Compound & Case & Theory & Remark & Ru-O distance at the transition state (a bond that the reaction forms) [Å] & Ru-C distance at the transition state (a bond that the reaction breaks) [Å] & Lower bound on the transition state's imaginary frequency [cm-1] & Zero-point correction to the transition-state energy (relative to the separated reactants) [eV] \\
\hline
amorphous SiO2 with 4.1 OH per nm² & reaction Ru(chd)(CO)3 → Ru(chd)(CO)2* + CO (Ru(chd)(CO)3 = tricarbonyl(1,3-cyclohexadiene)ruthenium), 1.45 nm² cell & r²SCAN+rVV10 & one patch of a glass that a learned potential made; the slab has a lower form & 2.70 & 3.04 & 57 & -0.04 \\
wurtzite CoO(0001) with 5.7 bridging OH per nm² (a model of cobalt's native oxide) & reaction Ru(dmbd)(CO)3 → Ru(dmbd)(CO)2* + CO (Ru(dmbd)(CO)3 = tricarbonyl(2,3-dimethylbutadiene)ruthenium), 1.40 nm² cell & r²SCAN+rVV10 & - & 2.53 & 2.31 & 46 & -0.01 \\